First-principles data

r2SCAN+rVV10 gives a single Cu adatom on monolayer MoS2 under 3% of biaxial tension (remark: may depend on the cell and k-mesh) a distance to the closest S atom at the energetically most favorable site of 2.22 Å, a zad − z_top(clean) at the lowest-energy site of 1.10 Å, a Bader charge in the most favourable adsorption site of 0.57 e and an abs(ms) of the adatom from Hirshfeld partitioning, lowest-energy adsorption site of 0.03 μB.